BEEF-vdW on rev-vdW-DF2 geometries run on bare Ni(111), ordered monolayer of the phosphonic acid C6H7O3P (R-PO(OH)2 → RPO3* + H2, R = phenyl), 3.85 molecules per nm², 2 per cell (remark: not checked against measurements; uncertain by about 0.2 μB) finished: FM slab spin moment difference, coated minus uncoated = 0.5 μB per molecule